We ran MACE-MPA-0 (machine-learned potential) on SnSi6Ge5 (P1) (remark: doubtful: the cell and its end members may not have kept one structure) and found that its mixing energy relative to SiGe and SnSi in the P21 structure is 12.11 meV atom⁻¹.